monoclinic Hf₀.₂₅Zr₀.₇₅O₂, space group P21/c, with Ge substituted on 3.12% of the cation sublattice, 0 GPa, Zr₂₄Hf₇GeO₆₄ quasirandom supercell, single configuration | DFT-LDA (remark: not checked against measurements) | shortest edge of the pseudocubic cell: 5.070 Å | middle edge of the pseudocubic cell: 5.149 Å | longest edge of the pseudocubic cell: 5.248 Å
single adatom of Mo on the Ir(111) substrate capped with one pseudomorphic Ru layer | transition-state theory on PBEsol with r2SCAN+rVV10's prefactor (remark: not checked against measurements; the added element's arrangement is assumed) | rate per path of hopping in the easiest direction (25 °C): 350 s⁻¹ | rate per path of hopping in the easiest direction (100 °C): 35000 s⁻¹ | rate per path of hopping in the easiest direction (250 °C): 6.4e+06 s⁻¹ | rate per path of hopping in the easiest direction (400 °C): 1.2e+08 s⁻¹
amorphous HfO2 with 6.7 OH per nm², (cyclopentadienyl)tris(dimethylamido)hafnium adsorbed on a full inhibitor layer of pivalic acid (bound by tBuCOOH + OH* → C5H9O2* + H2O; 3.3 per nm²), less one molecule per cell,, 1.19 nm² cell | rev-vdW-DF2//r2SCAN+rVV10 (remark: not checked against measurements; one patch of a glass that a learned potential made) | molecular adsorption energy (negative if bound): -0.89 eV
hole-induced peroxide defect (self-trapped holes, net charge +2) in amorphous In-Ga-Zn oxide of atomic ratio In:Ga:Zn = 10:1:1, on atoms within a few Å of an O site at the VBM, initially bonded to Zn (1.99 Å), In (2.00 Å) and In (2.05 Å) | HSE (remark: a learned potential made the glass; not checked against measurements, and a related check on crystals missed; a single hole may be bound too weakly; one site in one model; includes a lasting rearrangement of the glass; a lower form of another sort isn't counted) | transition level below conduction band (+2/+1): 0.90 eV | transition level above valence band (+2/+1): 1.21 eV
amorphous SiO₂ surface bearing 4.1 OH groups per nm², reaction O-H* + MoO2Br2 → O-MoO2Br* + HBr at a full inhibitor layer of (dimethylamino)trimethylsilane (bound by SiMe3(NMe2) + H* → SiC3H9* + C2H7N; 2.8 per nm²), lateral cell area 1.45 nm², under 10 Pa of gas | transition-state theory on optB88-vdW//r2SCAN+rVV10 (remark: not checked against measurements; one patch of a glass that a learned potential made; the slab has a lower form; with estimated vibrations) | Arrhenius activation energy of the reaction from the adsorbed state (400 °C): 1.29 eV | log10 of the rate constant of the reaction from the adsorbed state in s⁻¹ (400 °C): 2.3 | log10 of the reverse rate constant in s⁻¹ (400 °C): 5.9 | log10 of the rate constant of desorption of the gaseous product in s⁻¹ (400 °C): 13.1 | log10 of the reaction probability per collision (400 °C): -11.4
amorphous In-Ga-Zn oxide (In:Ga:Zn = 1:3:2), O vacancy holding one H (charge 0; as H on metal; the missing O was bonded to 2 Ga and 1 Zn; nearest metals Ga at 1.8 Å, Ga at 1.9 Å, Zn at 2.6 Å, Ga at 3.5 Å and Zn at 3.6 Å) | HSE (remark: not checked against measurements; a learned potential made the glass) | energy relative to the mean of the two neighbouring charge states (positive if this form is never stable): 0.91 eV
reactant complex of the gas-phase protolysis Ir(C2H4)2Cp + HCl → Ir(C2H4)2Cl + CpH, total electron spin 0 | ωB97X-D3(BJ) | H-C distance (bond that the reaction forms): 2.81 Å | H-C Mayer bond order (bond that the reaction forms): 0.00
reaction Ni(CH2CHCH2)Cp(g) + 1/3 Si3H8(g) → NiSi(s) + 8/5 CpH(g) + 23/15 H2(g) | ωB97M(2) with measured sublimation enthalpies and rev-vdW-DF2's formation energy of the solid (remark: the same calculation in ωB97M-V missed its lab check) | reaction enthalpy at 298 K: -0.22 eV
gaseous SnEt2, name: diethyltin | ωB97X-D3(BJ) | zero-point energy: 3.494 eV
H_O (one H on an O site) in amorphous In-Ga-Zn oxide with In:Ga:Zn = 1:1:4 | r²SCAN (remark: a learned potential made the glass; not checked against measurements) | standard deviation over sites of the reaction energy per H of filling the vacancy from H2 gas (charge 0 when empty and +1 when filled, Fermi level at the conduction band minimum): 0.20 eV | standard deviation over sites of the reaction energy per H of filling the vacancy from H2 gas (charge +2 when empty and +1 when filled, Fermi level at the conduction band minimum): 0.22 eV
amorphous Si₂N₂O terminated with 1.7 NH₂, 3.4 OH and 3.4 NH groups per nm², etch step (*NH)2(*O)SiF + HF(g) → (*NH)2SiF2 + *OH (HF breaking the Si-O back bond), at the Si initially coordinated to one F (1.59 Å), one O (1.64 Å) and two N (1.69, 1.71 Å), cleavage of its 1.64 Å bond, 1.18 nm² surface cell | r2SCAN+rVV10 (remark: its edge-sharing tetrahedra may be unusually reactive; one patch of a glass that a learned potential made; one site of one small amorphous model; the surface is metastable, as it has a lower form) | change in the cell's outward dipole (with the products adsorbed, from the surface before the step): -0.25 e Å
amorphous In-Ga-Zn oxide (In:Ga:Zn = 4:2:3), O atom (bonded to 2 In and 1 Zn at 1.95 to 2.06 Å), defect-free, quenched sample 3 | r2SCAN with semicore states (remark: such values missed their lab check; a learned potential made the glass) | quadrupole coupling C_Q of ¹⁷O: 5.23 MHz
a-InGaZnO (In:Ga:Zn = 1:1:2), O atom (bonded to 2 In and 2 Zn at 1.92 to 2.22 Å), pristine, quenched model 5 | LAK on r2SCAN geometries (remark: such values missed their lab check; a learned potential made the glass) | quadrupole coupling C_Q of ¹⁷O: -1.98 MHz
reaction CF3C(O)2CHC(CF3)O* → hfac* + O* on Cu(111), hfac: hexafluoroacetylacetonate | rev-vdW-DF2 | C-O distance in the transition state (breaking bond): 1.83 Å | magnitude of the transition state's imaginary frequency (rigid slab): 296 cm-1 | net Bader charge on the adsorbate in the transition state: -1.85 e | zero-point correction to the forward barrier: -0.04 eV
gaseous SiH2(OMe)⁺, singlet, cation of: dihydrido(methoxo)silicon | ωB97X-D3(BJ) | Hirshfeld charge on the Si atom: 0.85 e | Hirshfeld charge on each lone H on the central Si: 0.02 e | Hirshfeld charge on the methoxo ligand: 0.10 e
single Ge-for-Co substitution 4.3 Å under the mixed Co–Si termination of CoSi(100) | r2SCAN+rVV10 on rescaled rev-vdW-DF2 geometries (remark: the same calculation in rev-vdW-DF2 missed its lab check on pure metals; the slab may have a lower magnetic state; the clean slab may be magnetic) | substitution energy (Ge taken from solid Ge, Co returned to ferromagnetic solid Co): 3.64 eV
acetic acid attack in water that cleaves the Si–O bond of a Si(OH)₂F-OSi(OH)₃ cluster used to model SiO₂, extra explicit waters: 3, etchant: 1 M, mechanism: associative | ωB97M-V/SMD//B3LYP-D4 (remark: this method missed its lab check) | Gibbs energy of the product complex relative to the separated reactants (25 °C): 41.7 kJ/mol
interfacial Ni in the Cu(111)/Ta-TaN(0001) coincidence interface (Ta-terminated TaN, WC structure type), Γ = 1/0.66 atoms/nm², 4:3 interface supercell, twisted by 30°, TaN lattice strained -0.6% and -0.6% | r²SCAN (remark: not checked against measurements; an idealized interface, with no sites tried inside the TaN; the host has moments that may be an artifact; the conductor would break within itself first) | free-surface segregation energy from a substitutional site in bulk Cu (negative if bound) (solute on the TaN fracture surface): -0.27 eV
NH₃ adsorbed on the clean W(110) surface, not dissociated, surface concentration 0.88E14 cm-2 | vdW-DF2 (remark: the same calculation in r2SCAN+rVV10 missed its lab check) | adsorption energy (negative if bound): -0.93 eV
amorphous Si₃N₄ surface with 4.3 NH₂ nm⁻² and 4.3 NH nm⁻², pentakis(dimethylamido)tantalum adsorbed, 1.16 nm² supercell | ωB97M-V//r2SCAN+rVV10 (remark: not checked against measurements; one patch of a glass that a learned potential made; the slab has a lower form) | molecular adsorption energy (negative if bound): -1.20 eV
hydroxylated α-Al2O3(0001), with 15.3 bridging OH per nm², surface O atom (bonded to H and 2 Al, and to Hf of the adsorbate; donating an H bond to O; 0.1 Å above the adsorbate-free surface's top heavy atom; one of 2 alike) beside the adsorbed product of the step O-H* + Hf(OtBu)4 → O-Hf(OtBu)3* + tBuOH, coverage 0.73 per nm² | r2SCAN+rVV10 (remark: the product may have lower forms) | bond length O-H: 0.97 Å | shortest bond length O-Al: 1.84 Å | longest bond length O-Al: 2.12 Å | bond length O-Hf (to the adsorbate): 2.33 Å | hydrogen-bond length from H to its acceptor (donated to O): 1.93 Å
gaseous InHBr2 | PBE0-D3(BJ) | dipole moment: 2.12 D | HOMO energy: -8.34 eV | calculated HOMO-LUMO gap: 6.31 eV | zero-point energy: 19.7 kJ/mol | standard entropy at 298 K: 333 J/(mol K) | harmonic wavenumber of the strongest infrared band: 1884 cm-1
InGaZnO₄ with an amorphous structure, Ga atom (bonded to 4 O at 1.80 to 1.92 Å), pristine, quenched model 1 | r²SCAN (remark: such values missed their lab check; a learned potential made the glass) | quadrupole coupling C_Q of ⁷¹Ga: 12.8 MHz | field-gradient asymmetry η: 0.60
OsAl (space group Pm3̄m, #221), Cl at an interstitial site, p(HCl) = p(H₂) = 1 bar, assuming no compound formation | r2SCAN+rVV10 on rescaled r2SCAN geometries (remark: not checked against measurements) | log10 of the solubility in Cl atoms per host atom (100 °C): -97.1 | log10 of the solubility in Cl atoms per host atom (400 °C): -56.2 | log10 of the solubility in Cl atoms per host atom (800 °C): -37.1
Co(CO)₄ adsorbed on Si-terminated CoSi₂(111) with 16.1 × 10¹⁴ atoms/cm² of predeposited Si, surface cell area 1.12 nm² | rev-vdW-DF2 | shortest bond from adsorbate Co to surface Si: 2.44 Å | longest Co-C bond length within the adsorbate: 1.79 Å | C-O bond length within the adsorbate: 1.15 Å
gaseous InMe2, name: dimethylindium | ωB97M-V//ωB97X-D3(BJ) | root-mean-square radius of the extra electron's orbital in the relaxed anion: 2.3 Å
elemental silver (space group Fm3̄m, #225) | r2SCAN+rVV10 | cohesive energy: 3.17 eV/atom [lab value: cohesive energy = 2.97 eV per atom (fcc)]
rock salt Al0.67Sc0.33N with Hf on 12.5% of the cation sites and compensating vacancies on 4.17% of the cation sites, stress-free, one quasi-random Al24Sc16Hf6N48 cell | GGA-PBEsol (remark: the same calculation in r2SCAN+rVV10 missed its lab check) | energy relative to the wurtzite phase: -36.3 meV per formula unit
Ta(HCl)(NH)Cl₂(ads) → Ta(NH)Cl₂(ads) + HCl(ads) on ε-TaN(101̄1) (N termination) | harmonic transition-state theory on rev-vdW-DF2 (remark: this method missed its lab check on barriers; a reactant or product has no intact minimum) | log10 of the forward rate constant in s⁻¹ (200 °C): 6.4 | log10 of the forward rate constant in s⁻¹ (300 °C): 7.5 | log10 of the forward rate constant in s⁻¹ (400 °C): 8.2
HfZrO4 (space group P-1), Mg on Hf's site, an ordered alloy | r²SCAN | unpaired electrons (charge 0): 0.0 | unpaired electrons (charge -1): 1 | unpaired electrons (charge -2): 0.0
interstitial chlorine in amorphous indium gallium oxide (In:Ga = 3:1), site optimized at q = -1 to chloride, Cl bound to In neighbors at 2.54 Å, 2.60 Å and 2.90 Å, ε_F at the CBM, Cl chemical potential from ½Cl₂ | HSE06 (relaxed in HSE06) (remark: a learned potential made the glass; not checked against measurements; one site in one model) | formation energy (charge -1): 0.31 eV
aluminium nitride, O at an interstitial site, charge -1, spin 1/2, about Cs symmetry, nucleus: N with 4 Al at 1.77 to 2.05 Å and 1 O at 2.03 Å, with the most spin | r2SCAN on HSE06 geometries (remark: this charge is never the stable one; in a test radical the isotropic part was over 25% off the all-electron value) | isotropic ¹⁴N hyperfine coupling a: 39.8 MHz | axial ¹⁴N hyperfine coupling b (A∥ = a + 2b): 32.3 MHz